Calculated properties

Q: What does r2SCAN+U give for Co1 Ge1 La2 O6 in P2₁/c, monoclinic?
A: The mean force-constant self-term for La is 183 N/m, the mean force-constant self-term for Co is 185 N/m, the mean force-constant self-term for Ge is 405 N/m and the mean force-constant self-term for O is 175 N/m.

Task: estimate the r2SCAN result for Al1 Fe1 S7 Tb3 in P6₃, hexagonal.
Answer: mean force-constant self-term for Tb 117 N/m, mean force-constant self-term for Fe 71 N/m, mean force-constant self-term for Al 221 N/m and mean force-constant self-term for S 126 N/m

Q: What does r2SCAN give for As4 Be1 Sn2 Zn1 in I4̄2m, tetragonal?
A: The mean force-constant self-term for Be is 111 N/m, the mean force-constant self-term for Zn is 99 N/m, the mean force-constant self-term for Sn is 172 N/m and the mean force-constant self-term for As is 158 N/m.

Task: estimate the r2SCAN result for F1 O12 Se4 Y3 in P6₃, hexagonal.
Answer: mean force-constant self-term for Y 222 N/m, mean force-constant self-term for Se 569 N/m, mean force-constant self-term for O 230 N/m and mean force-constant self-term for F 108 N/m

Task: estimate the r2SCAN result for Cu2 S3 Si1 Te1 Zn1 in Cm, monoclinic.
Answer: mean force-constant self-term for Cu 65 N/m, mean force-constant self-term for Zn 90 N/m, mean force-constant self-term for Si 242 N/m, mean force-constant self-term for Te 160 N/m and mean force-constant self-term for S 158 N/m

Task: estimate the r2SCAN result for Al3 Ca2 H3 O8 in Cmce, orthorhombic.
Answer: mean force-constant self-term for Ca 136 N/m, mean force-constant self-term for Al 460 N/m, mean force-constant self-term for O 313 N/m and mean force-constant self-term for H 261 N/m

Q: What does r2SCAN give for Cs3 N11 P6 in P4₁32, cubic?
A: The mean force-constant self-term for Cs is 44 N/m, the mean force-constant self-term for P is 774 N/m and the mean force-constant self-term for N is 446 N/m.

Q: What does r2SCAN give for Rh1 V1 in Cmmm, orthorhombic?
A: The mean force-constant self-term for V is 152 N/m and the mean force-constant self-term for Rh is 188 N/m.